Calculated properties

At the DFT-r2SCAN level, C_i near the nitrided SiO2/4H-SiC(11-20) interface (5.3 Å into the amorphous SiO2 from interface 2, bonded to 1 O + 1 Si at charge +2, bonded to 1 O + 2 Si at charge -1, Fermi level at the VBM of 4H-SiC, against graphite) (remark: one site in one model; includes a wider rearrangement of the stack; not checked against measurements) shows a defect formation energy E_f for q = +2 of 4.81 eV, a defect formation energy E_f for q = +1 of 4.47 eV, a defect formation energy E_f for q = 0 of 4.34 eV and a defect formation energy E_f for q = -1 of 7.22 eV. According to RPBE//rev-vdW-DF2, CH2OH adsorbed on the Mo(110) surface precovered with 12.5 × 10^14 CO/cm² (surface cell area 1.12 nm²) (remark: the same calculation in rev-vdW-DF2 missed its lab check on clean surfaces) has an E_form (ref. CH4(g), H2O(g), H2(g)) of 3.34 eV and an adsorption energy difference from the bare surface (positive if weaker) of 2.01 eV. At the rev-vdW-DF2 level, MoP(PF3)2 adsorbed on Mo/N-terminated β-Mo2N(001) (remark: this method missed its lab check) shows a formation energy relative to Mo(s), HF(g), PH3(g) and H2(g) of -6.63 eV. At the HISS level, Fe on Ga's site near the interface of amorphous Al2O3 on amorphous InGaZnO4 (0.4 Å into the amorphous InGaZnO4 from interface 2, at a site bonded to 5 O, Fermi level at the VBM of amorphous InGaZnO4, against bcc Fe and α-Ga) (remark: one site in one model; a hybrid's energy for a metal is a doubtful reference; not checked against measurements) shows a defect formation energy E_f for q = +1 of -1.03 eV, a defect formation energy E_f for q = 0 of 0.22 eV and a defect formation energy E_f for q = -1 of 3.40 eV. At the HISS level, the O interstitial at the SiO2/Si0.5Ge0.5(001) interface (Si0.5Ge0.5 strained to Si) (1.7 Å into the Si0.5Ge0.5 from interface 1, bonded to 2 Si at charge 0, bonded to 3 Si at charge -2, Fermi level at the VBM of Si0.5Ge0.5, against O2 molecules) (remark: one site in one model; its depth differs with its charge; not checked against measurements) shows a defect formation energy E_f for q = -1 of 0.27 eV and a defect formation energy E_f for q = -2 of 1.03 eV. According to r2SCAN+rVV10//rev-vdW-DF2, cyclo[CH(SiCl)CHCHCHCH] adsorbed on Si-terminated Mo5Si3(110) (remark: the same calculation in rev-vdW-DF2 missed its lab check) has a reaction energy of formation from gaseous HCl, SiH4, CH4 and H2 of 4.01 eV. At the r2SCAN+rVV10//rev-vdW-DF2 level, SiHI2 on Si-terminated CoSi2(111) pre-covered with 3.4 EtCp nm⁻² (surface cell area 1.49 nm²) (remark: the same calculation in rev-vdW-DF2 missed its lab check on clean surfaces; the layer has a lower arrangement that the search missed) shows an E_form (ref. HI(g), SiH4(g), H2(g)) of -1.76 eV. According to RPBE//rev-vdW-DF2, SiHCl2 adsorbed on Ru/Si-terminated CsCl-type RuSi(110) precovered with 14.4 Si per nm² (0.97 nm² cell) (remark: the same calculation in rev-vdW-DF2 missed its lab check on clean surfaces) has an E_form (ref. HCl(g), SiH4(g), H2(g)) of -1.44 eV and an adsorption energy difference from the bare surface (positive if weaker) of 0.72 eV.